DFT results

thermal ALD of Ru on Ru(0001) from Ru(EtCp)(dmpd), then O2, then CH3OH, doses: 10 Pa for 2 s then 100 Pa for 10 s then 100 Pa for 10 s, with 5 s purges, dmpd: 2,4-dimethylpentadienyl | a mean-field microkinetic model on rev-vdW-DF2 (worse than guessing on published processes) (remark: this model missed its lab check; the model has no sink for the precursor's carbon, so any that stays limits growth; self-limited growth) | net Ru gain per ALD cycle at a substrate temperature of 300 °C: 1.2 atoms/nm² | net Ru gain per ALD cycle at a substrate temperature of 400 °C: 0.83 atoms/nm²